DFT results

Task: estimate the DFT (r2SCAN) result for a Ga atom (bonded to 4 O; 2.93 Å from the defect) at an O vacancy holding one H (charge -1; as H on metal; the missing O was bonded to 2 In and 1 Ga; nearest metals Ga at 1.8 Å, In at 1.8 Å, In at 2.0 Å, Ga at 3.2 Å and Ga at 3.2 Å) in amorphous mixed oxide of indium, gallium and zinc in the atomic proportions 1:3:2 (remark: such values missed their lab check; a learned potential made the glass; it may ionize in a larger cell; metals trap two of the electrons, and in HSE06 such forms are almost never as stable as charge +1).
Answer: ⁷¹Ga quadrupole coupling C_Q (eQV_zz/h) 14.3 MHz and EFG tensor asymmetry 0.82

Task: estimate the rev-vdW-DF2 result for the band of the bend of SiH bonded to three Si (4 modes per cell) at the reacting site before the step O-H* + MoO2Cl2 → O-MoO2Cl* + HCl on Si(100)-2×1 saturated with one OH and one H per dimer (OH groups aligned on one side of the row) (1.2 nm² cell).
Answer: harmonic band position averaged over modes with intensities as weights 587 cm⁻¹

Task: estimate the scalar-relativistic r2SCAN result for a neutral H atom interacting with a neutral Os atom in vacuum (lowest electronic state found).
Answer: E(HOMO) at a distance of 0.7 Å -5.55 eV, E(HOMO) at a distance of 0.8 Å -4.39 eV, E(HOMO) at a distance of 0.9 Å -4.36 eV, E(HOMO) at a distance of 1 Å -4.34 eV, E(HOMO) at a distance of 1.1 Å -4.32 eV and E(HOMO) at a distance of 1.2 Å -4.96 eV

Task: estimate the optB88-vdW//rev-vdW-DF2 result for an adlayer of RuCp on Ru(10-15) (1.69 nm² cell) (remark: not checked against measurements).
Answer: mean formation energy per adsorbate at 4.1 per nm², against Ru(s), CH<sub>4</sub>(g) and H<sub>2</sub>(g) 4.65 eV

Q: What does ωB97X-D3(BJ) give for gaseous NiOBr⁻ (triplet, anion of: bromooxonickel)?
A: The Hirshfeld charge q(Ni) is -0.02 e, the Hirshfeld charge q(O) is -0.54 e, the Hirshfeld charge q(Br) is -0.44 e, the Hirshfeld N<sub>α</sub> − N<sub>β</sub> for the Ni atom is 1.28, the Hirshfeld N<sub>α</sub> − N<sub>β</sub> for the O atom is 0.66 and the Hirshfeld N<sub>α</sub> − N<sub>β</sub> for the Br atom is 0.06.

Q: What does r2SCAN+rVV10 give for the etch step (*NH)(*O)SiF2 + HCl(g) → (*O)SiClF2···*NH2 (HCl adding across the Si-N back bond; once the site has reacted with 1 HF) on amorphous Si<sub>2</sub>N<sub>2</sub>O with NH<sub>2</sub>, OH and NH surface densities of 1.7, 3.4 and 3.4 nm⁻², respectively (at the Si that starts bonded to F at 1.58, F at 1.60, O at 1.62 and N at 1.68 Å, 1.18 nm² cell) (remark: one patch of a glass that a learned potential made; one site of one small amorphous model; other bonds change too; the saddle covers only a later part of the step; the surface is metastable, as it has a lower form)?
A: The change in surface-normal dipole per cell at the TS vs. the pre-reaction surface (outward positive) is -0.73 e Å, the Hirshfeld charge on the reacting Si atom at the transition state is 0.54 e, the Hirshfeld charge on the reacting N atom at the transition state is -0.31 e, the Hirshfeld charge on the reacting Cl atom at the transition state is -0.38 e and the Hirshfeld charge on the reacting H atom at the transition state is 0.09 e.

Task: estimate the HSE06 ΔSCF on r2SCAN geometries result for an O atom (neighbours Ga at 1.86 Å (which has 5 O), Ga at 1.90 Å (5 O), Ga at 1.91 Å (4 O)) in amorphous Ga<sub>2</sub>O<sub>3</sub> (defect-free, quenched sample 1) (remark: not checked against measurements; a learned potential made the glass).
Answer: E<sub>B</sub>(O 1s) − ⟨E<sub>B</sub>(O 1s, defect-free film)⟩ -0.10 eV

Q: What does r2SCAN+rVV10 give for CF2 adsorbed on bare W(110) (coverage 0.88 per nm², intact) (remark: at best metastable, as a reacted form is lower in r2SCAN+rVV10)?
A: The shortest interfacial C-W bond, adsorbate C to substrate W is 2.04 angstrom, the shortest interfacial F-W bond, adsorbate F to substrate W is 2.39 angstrom and the largest change in C-F bond length on adsorption is 0.106 angstrom.

Q: What does RPBE-D3//r2SCAN+rVV10 give for AlMe3 adsorbed on bare rutile TiO2(110) (coverage 0.87 per nm², intact) (remark: not checked against measurements; partly dissociated, with a bond stretched by over 18%; depends on the slab's thickness; at best metastable, as a reacted form is lower in r2SCAN+rVV10)?
A: The adsorption energy with respect to half a free trimethylaluminum dimer is -0.86 eV.

Q: What does r2SCAN ΔSCF on r2SCAN+rVV10 geometries give for a Cl atom (in Cl3H3MoN2; bonded to Mo; one of 3 alike) of the adsorbed product of the step N-MoCl4* + N2H4 → N-MoCl3(NHNH2)* + HCl (earlier: MoCl5 binds at N-H and loses Cl as HCl) on NH<sub>2</sub>- and NH-covered beta-phase Si<sub>3</sub>N<sub>4</sub>(0001) (6.0 and 6.0 per nm², respectively) (coverage 0.67 per nm²) (remark: not checked against measurements; the product may have lower forms)?
A: The Cl 2p3/2 core-electron binding energy shift (ΔCEBE) relative to Cl bound to H in an isolated HCl molecule is -5.48 eV, the initial-state term of ΔE<sub>B</sub>(Cl 2p3/2) relative to Cl attached to H in HCl gas is -2.78 eV and the final-state contribution to the Cl 2p3/2 core-level shift relative to Cl bonded to H in gas-phase HCl is -2.70 eV.

Task: estimate the CCSD(T)//PBE0-D3(BJ) result for the gas-phase reaction Hf(NiPr2)(OMe)3 → Hf(OMe)3 + NiPr2 (remark: not checked against measurements).
Answer: bond dissociation enthalpy, ΔH_298 381.2 kJ/mol

Q: What does HSE06 on r2SCAN geometries give for InGaZnO4 (R3m) with Sn on 11.1% of the In sites (1.4×10²¹ cm⁻³) (crystal with Ga and Zn in separate layers, periodic array of neutral dopants, at the undoped r2SCAN lattice, no spin-orbit coupling) (remark: this method missed its lab check)?
A: The E<sub>F</sub> − E<sub>V</sub> is 4.083 eV, the blue shift of the absorption edge is 1.101 eV, the optical effective mass of electrons m*<sub>opt</sub> is 0.447 m0 and the unscreened free-carrier plasma energy is 2.05 eV.

Q: What does r2SCAN+rVV10 give for charge-compensated Ga-doped tetragonal ZrO<sub>2</sub> (P42/nmc) with Ga on 6.25% of cation sites and vacancies on 1.56% of O sites (clamped to the polar phase's (111) plane at -1% biaxial strain, in its own lowest orientation, one quasi-random Zr30Ga2O63 cell)?
A: The Ga effective coordination number is 4.0, the average bond distance of Ga to its bonded neighbors is 1.887 angstrom, the Zr effective coordination number is 6.5, the average bond distance of Zr to its bonded neighbors is 2.146 angstrom, the O effective coordination number is 3.2 and the average bond distance of O to its bonded neighbors is 2.127 angstrom.

Task: estimate the r2SCAN-D4//ωB97X-D3(BJ) result for the gas-phase dissociative electron attachment e⁻ + EtC≡CEt → CH3CH2CCCH2CH2⁻ + H (parent molecule: 3-hexyne) (remark: not checked against measurements).
Answer: thermochemical threshold at 0 K 4.06 eV

Q: What does r2SCAN on r2SCAN+rVV10 geometries give for intact adsorbed SiH2Cl2 on hydroxylated (0001) surface of α-Al<sub>2</sub>O<sub>3</sub> with a bridging OH density of 15.3 nm⁻² (coverage 0.73 per nm²) (remark: a bond of the surface opens)?
A: The vacuum level with the adsorbate relative to that of the adsorbate-free surface is 1.24 eV.

Q: What does DFT (r2SCAN) give for an O atom (bonded to 2 Ga and 1 Zn at 1.81 to 1.94 Å) (the higher in coupling of 2 such) in a-GaZnO (Ga:Zn = 5:1) (defect-free, quenched sample 1) (remark: such values missed their lab check; a learned potential made the glass)?
A: The C_Q(¹⁷O) is 5.43 MHz and the EFG tensor asymmetry is 0.62.